DFT results

Q: What does ωB97M-V//ωB97X-D3(BJ) give for the dissociation of an isolated BrNO molecule into NBr and O⁻ upon capture of a free electron (remark: not checked against measurements)?
A: The thermochemical threshold energy at 0 K is 3.97 eV.

Q: What does r2SCAN+rVV10 give for thiophene adsorbed on methylated a-SiO2 (SiOCH model) with 2.8 Si-CH3 and 1.4 OH per nm² (supercell area of 1.45 nm²) (remark: one patch of a glass that a learned potential made; the slab may have a lower form)?
A: The change in the cell's dipole moment on adsorption (positive if its positive end points outward) is 0.00 e Å, the zero-point correction to the adsorption energy is 0.02 eV and the harmonic entropy of adsorption (250 °C, 1 bar) is -146 J/(mol K).

Task: estimate the HSE06 on r2SCAN+rVV10 geometries result for the polar Pca2₁ phase of HfO2 with 3.12 cat.% Sr and compensating vacancies on 1.56% of O sites ((111) film, -1% epitaxial strain, one Hf31SrO63 SQS supercell) (remark: not checked against measurements).
Answer: theoretical band gap (counting any defect levels) 5.29 eV

Task: estimate the r2SCAN+rVV10//rev-vdW-DF2 result for HF adsorbed on Ru(0001) with an N precoverage of 5.9 nm⁻² (A = 1.02 nm²) (remark: the same calculation in rev-vdW-DF2 missed its lab check on clean surfaces).
Answer: adsorption energy (negative if bound) -0.52 eV and change in adsorption energy from the clean surface (positive if weaker) -0.20 eV

Q: What does LDA give for the antipolar Pbca phase of ZrO2 with Al substituted on 6.25% of the cation sites and 1.56% of the O sites vacant for charge compensation (in-plane lattice fixed to the polar phase's (001) plane at +2% biaxial strain, most stable orientation of this phase, one Zr30Al2O63 special quasirandom structure) (remark: not checked against measurements; the polar phase is strongly distorted)?
A: The energy relative to the polar Pca21 film is -0.6 meV per formula unit.

Task: estimate the PBE0-D3(BJ) result for gaseous cyclo[C(CCH2)CHCHCHCH].
Answer: C-H distance 1.08 Å, shortest C-C distance 1.290 Å and longest C-C distance 1.46 Å

Q: What does r2SCAN+rVV10 with PBEsol's Born charges and ε∞ give for rutile-structured TiO2 with Ti-site co-substitution of 1 Al and 1 Sb per 16-f.u. supercell (lowest arrangement found, stress-free, space group Fmm2, the ideal rutile cell's axes a ≤ b, single domain at 0 K and fixed strain) (remark: this method missed its lab check; the cell is polar, so this may be a frozen ferroelectric's response; undoped rutile TiO2 comes out much too soft)?
A: The permittivity between fields of ±1 MV/cm (along c) is 212, the polarization induced by 1 MV/cm (along c, in the stiffer sense) is 17.99 μC/cm², the energy density stored at 1 MV/cm (along c, in the stiffer sense) is 8.09 J/cm³, the polarization induced by 1 MV/cm (along c, in the softer sense) is 19.36 μC/cm² and the energy density stored at 1 MV/cm (along c, in the softer sense) is 8.88 J/cm³.

Task: estimate the PBE0-D3(BJ) result for the gas-phase reaction cyclo[CH2CHCHCH2CHCHCHCH] → cyclo[CCCH2CHCHCH2CHCH] + H2 (remark: not checked against measurements).
Answer: reaction enthalpy at 298 K 241.1 kJ/mol and reaction entropy at 298 K and 1 bar 133 J/(mol K)

Task: estimate the r²SCAN result for fcc Rh symmetric tilt Σ5 (310)/[001] GB with C solute (one impurity atom per 0.91 nm²) (remark: not checked against measurements).
Answer: free-surface segregation energy from an interstitial site in bulk Rh (negative if bound) (solute left where the cleavage finds it) -1.37 eV

Task: estimate the transition-state theory on HSE06-D3(BJ)//r2SCAN+rVV10 result for the etch step (*N)2(*NH)SiH + HF(g) → (*N)2(*NH)SiF + H2(g) (HF replacing H) on β-Si3N4(0001) with 6.0 NH2 and 6.0 NH per nm² (1.50 nm² cell) (remark: r2SCAN+rVV10 missed its lab check on barriers).
Answer: log10 of the rate of crossing the barrier in s⁻¹ (from the gas at 1 Torr, per free site, 25 °C) -16.2, log10 of the rate of crossing the barrier in s⁻¹ (from the gas at 1 Torr, per free site, 250 °C) -8.0, log10 of the rate of crossing the barrier in s⁻¹ (from the gas at 1 Torr, per free site, 600 °C) -3.6, log10 of the rate constant of crossing the barrier in s⁻¹ (from the adsorbed state, 25 °C) -14.7, log10 of the rate constant of crossing the barrier in s⁻¹ (from the adsorbed state, 250 °C) -2.9 and log10 of the rate constant of crossing the barrier in s⁻¹ (from the adsorbed state, 600 °C) 3.5

Q: What does HSE06 give for Nb4KO5F in No. 123 (relaxed using the r2SCAN functional)?
A: The product ρλ of resistivity and mean free path (constant mean free path, along a) is 27.7 ×10⁻¹⁶ Ω m², the product ρλ of resistivity and mean free path (constant mean free path, along c) is 335 ×10⁻¹⁶ Ω m² and the product ρλ of resistivity and mean free path (constant mean free path, from the conductivity's mean over directions) is 39.9 ×10⁻¹⁶ Ω m².

Q: What does PBEsol + defect scattering theory give for off-center N on Si's site in TiSi2 in No. 70 (a < b < c) (remark: not checked against measurements)?
A: The residual resistivity in the dilute limit (averaged over directions) is 28.2 μΩ cm per at.%.